Task: estimate the r2SCAN meta-GGA result for Nb29Se6S4 (C2/m).
Answer: E_f -0.5 eV/atom

Q: What does HSE06 hybrid DFT give for Sn3O4 (P42/mbc)?
A: The calculated minimum direct band gap is 2.46 eV and the calculated electronic band gap E_g with SOC included is 2.35 eV.
Experiment gives Sn3O4 (phase not stated) an optical gap of 2.62 eV (hydrothermally grown microspheres).